Calculated properties

D019 MoRh3 (P63/mmc) by HSE06 -> formation energy per atom -0.31 eV per atom
LaIn2BiTe3S (Pm) by PBEsol -> formation energy per atom -0.64 eV per atom
In6N2P2SbAs (P1) by PBEsol -> formation energy per atom 0.01 eV per atom
ZrVSb (I4/mmm) by r²SCAN+D3(BJ)-ATM -> formation energy per atom -0.56 eV per atom